DFT-PBEsol run on CaBe2Ge2 in P4/nmm, Ga substituting for Ge (4-fold site), 12.5% Ga finished: DOS within ~0.4 eV of E_F = 0.134 states/eV per atom
PET-OMat-S (machine-learned potential) run on monoclinic GeHfSi3Ti in C2, (1 0 0)-oriented surface, d_slab = 8.6 Å finished: E_surf = 1.49 J m⁻²
AM05 run on RuNiSi2 in P4/mmm, (110) surface, 4.1 Å film finished: workfunction = 4.85 eV
DFT-PBE run on trigonal GeSeSn2Te2 in P3m1, (11-20)-oriented surface, d_slab = 4.3 Å finished: calculated bandgap = 0.94 eV